{"formula": "diamond cubic silicon", "sg": "Fd-3m, #227", "case": "S on a lattice site adjacent to Ge on a lattice site, spin magnetic moments of 0 and 1 μB in charge states +2 and +1, respectively", "xc": "DD-r2SCAN", "remark": "other motions may carry the capture; the carrier moves to other atoms on the way, and a lower barrier may exist; such barriers missed their lab check, and real ones can be far lower", "electron capture barrier from Marcus theory (initial charge state +2) [eV]": 0.70}
{"formula": "cubic indium oxide", "case": "In vacancy defect adjacent to substitutional F on the O site, 6-fold O-coordinated In site, mean distance 2.19 Å, total magnetic moment 1 μB for q = -1 and 0 μB for q = -2", "xc": "DD-r2SCAN", "remark": "one charge is never the lowest (negative U); the host also self-traps holes; such barriers missed their lab check, and real ones can be far lower", "Marcus barrier for hole capture in charge state -2 [eV]": 0.21}